DFT results

Calculations on a 2D slab of monoclinic indium monoselenide (#12) (1 monolayer) with PBE+D3(BJ) yield a VBM depth below vacuum of 5.44 eV.
Calculations on the (11-20) facet of ordered Sr<sub>0.2</sub>Ca<sub>0.8</sub>S (#166) (t<sub>film</sub> = 8.1 Å) with optB88-vdW yield a VBM depth below vacuum of 4.32 eV.
With HSE06@PBE, we obtain for the (100) facet of CdZn<sub>2</sub>Te<sub>3</sub> (#119) (t<sub>film</sub> = 8.8 Å) a VBM depth below vacuum of 5.62 eV.
Calculations on the (100) facet of GaAl<sub>4</sub>P<sub>3</sub>As<sub>2</sub> (#44) (t<sub>film</sub> = 7.9 Å) with revPBE yield a VBM depth below vacuum of 5.46 eV.
Calculations on the (111) facet of antifluorite potassium hexachloroplatinate (#225) (t<sub>film</sub> = 11.5 Å) with LDA yield a VBM depth below vacuum of 6.60 eV.
Calculations on the (010) facet of BiSbSTe<sub>2</sub> (#12) (t<sub>film</sub> = 8.4 Å) with PBEsol yield a VBM depth below vacuum of 5.01 eV.
Calculations on a 2D slab of Si<sub>2</sub>Ge<sub>2</sub>H (F substituted for the outermost H atoms) with HSE06@PBE yield a VBM depth below vacuum of 7.49 eV.
Calculations on the (100) surface of orthorhombic Cu2GeSe3 (Imm2) (4.0 Å film) with r²SCAN yield a VBM depth below vacuum of 4.94 eV.
With PBE, we obtain for a sheet of InGaS2 (remark: doubtful) a VBM depth below vacuum of 6.41 eV.
With PBE, we obtain for the (11-20) facet of Ga<sub>2</sub>Al<sub>3</sub>P<sub>3</sub>As<sub>2</sub> (#160) (t<sub>film</sub> = 5.9 Å) a VBM depth below vacuum of 5.44 eV.
Calculations on a 2D slab of Bi<sub>3</sub>Sb<sub>3</sub>Se<sub>8</sub>S with LAK yield a VBM depth below vacuum of 5.76 eV.
With PBE, we obtain for a 2D slab of WSSe (#164) (3L) (remark: doubtful) a VBM depth below vacuum of 5.19 eV.